Computed values

Fe2Co3Pt7Ni2 intermetallic [P4mm] by SevenNet-0 (machine-learned potential) -> lowest optical phonon at the zone centre (negative if imaginary) 24.42 cm⁻¹